Simulation summary

With hybrid DFT (HSE06), we obtain for P$_{i}$ in cubic GaAs (net charge -1 e) (remark: from a small supercell, whose images affect the defect strongly) a minimum phosphorus–arsenic separation r$_{min}$ of 2.26 Å, a P–As stretching force constant for the nearest As atom of 10.9 eV/Å², a minimum phosphorus–gallium separation r$_{min}$ of 2.26 Å, a P–Ga stretching force constant for the nearest Ga atom of 10.0 eV/Å², a P–Ga distance to the 2nd nearest Ga atom of 2.31 Å and a P–Ga stretching force constant for the 2nd nearest Ga atom of 8.5 eV/Å².